Formula	Symmetry	Theory	Remark	Formation energy referenced to the Pm phases of In2GaSb3 and In2AlSb3 [meV per atom]
In4AlGaSb6	Pm	hybrid DFT (HSE06)	doubtful: it includes the strain energy of another functional's geometry	0.026